First-principles data

Crystal & Theory & Remark & Energy relative to the free gas (at the transition state for passing through) [eV] & Barrier to pass through the sheet from its physisorption well [eV] \\
\hline
one H2 molecule on free-standing graphene with a divacancy & RPBE-D3(0) on r2SCAN+rVV10 geometries & r2SCAN+rVV10 missed its lab check on the few such cases measured; the molecule can also react with the sheet; partly strain, at r2SCAN+rVV10's lattice constant & 4.49 & 4.55 \\